Calculated properties

We ran PBEsol ΔSCF on r²SCAN+rVV10 geometries on a surface Cu atom (bonded to 2 O, and to Cl of the adsorbate; level with the adsorbate-free surface's top heavy atom) beside reacted Si2Cl6 (split into Cl4Si2 (on Cu and O) and 2 × Cl (on Cu)) on bare Cu2O(111) (coverage 0.81 per nm²) (remark: its lab check passed, but had no case like this; another termination may be more stable; the surface is metastable, as it has a lower form; its calibration, in a metal, may not carry over; other products may be lower; less sure, as electrons probably drifted into a level that the hole pulls down; less sure for a transition metal in a compound) and found that its Cu 2p3/2 BE (vs. E_vac of the adsorbate-free surface, one-point calibration to experiment) is 937.17 eV.